Simulation summary

r2SCAN meta-GGA predicts that a (0 0 1)-oriented intermetallic RhPt₃In surface (No. 63) (thickness t = 5.9 Å) (remark: doubtful) has a density of states within about 0.2 eV of the Fermi level of 1.123 states/eV per atom.
SOGGA predicts that intermetallic IrCuIn₄ (No. 123) has a density of states within about 0.4 eV of the Fermi level of 0.441 states/eV per atom.
r2SCAN meta-GGA predicts that SrCa4O5 (C2/m) has a theoretical widest gap near the Fermi level of 4.083 eV and a theoretical gap between filled and empty levels of 4.083 eV.
HSE12s gives Zn₂SiGeP₄ (No. 82) a hole mass (harmonic mean over directions) of 0.306 m_e, a shear modulus (Hill average) of 56.60 GPa, a Young's modulus (Hill average) of 140.1 GPa, a highest zone-centre vibration of the computed cell of 487.9 cm⁻¹, an energy of mixing from ZnSiP2 and ZnGeP2 in the I-42d structure of 0.291 meV/atom and a Poisson's ratio (Hill average) of 0.237.